First-principles data

Task: estimate the HSE06 result for F on O's site next to Y on Hf's site in HfO2 (space group Pca21) (charge -1, spin 1/2, on the O site with 3 Hf at a mean 2.10 Å, about C1 symmetry) (remark: this charge is never the stable one; the electron may be partly the host's own).
Answer: spin population summed over all F atoms 0.01 electrons, spin population summed over all Hf atoms 0.63 electrons, spin population summed over all O atoms 0.36 electrons and spin population summed over all Y atoms 0.00 electrons

Q: What does r2SCAN on HSE06 geometries give for F on O's site next to interstitial F in monoclinic ZrO2 (space group P21/c) (charge -1, spin 1/2, on the O site with 3 Zr at a mean 2.09 Å, about C1 symmetry)?
A: The spin population summed over all F atoms is 0.03 electrons, the spin population summed over all O atoms is 0.24 electrons and the spin population summed over all Zr atoms is 0.73 electrons.